Within r²SCAN, HfZrCo$_2$Zn$_2$ [Amm2, orthorhombic] (strained +1.5% in shear between [010] and [100]) is found to have a mean nearest-neighbour (NN) spacing of 2.549 Å, a minimum distance from Zr to its nearest neighbors of 2.642 Å and a maximum first-shell Zr–neighbour separation r$_{max}$ of 3.333 Å.